Computed values

AgCuFe2O4 (P-6m2) was studied in AM05+SOC, where its electronic DOS in a window of about ±0.2 eV centered on the Fermi energy equals 0.850 states/eV per atom, its maximum atom-resolved spin moment equals 1.040 μ_B and its highest atom-resolved orbital moment mL in absolute value equals 0.116 μ_B.
BaPt3 (R-3m) was studied in SOGGA11, where its enthalpy of formation equals -0.59 eV per atom.